First-principles data

Formula & Case & Theory & Remark & Morse estimate of the anharmonic vibrational wave number [cm^-1] \\
\hline
hydroxylated α-cristobalite SiO2(101) (single silanols, 4.9 OH/nm²) & band of the O-H stretch of hydrogen-bonded OH bonded to Si (one mode per cell) at the reacting site before the step O-HfCl3* + iPrOH → O-HfCl2(OiPr)* + HCl (earlier: HfCl4 binds at O-H and loses Cl as HCl), cell area 1.6 nm² & r2SCAN+rVV10 & such values missed their lab check in r2SCAN+rVV10; rough for a hydrogen-bonded group & 3417 \\